DFT results

zinc-blende InP (F-43m), Sn on P's site, charge -1 | DFT (PBEsol) | separation between the tin atom and each of its 4 nearest indium atoms 2.68 angstrom | stretching force constant between tin and each of its 4 nearest indium atoms 7.5 eV/Å²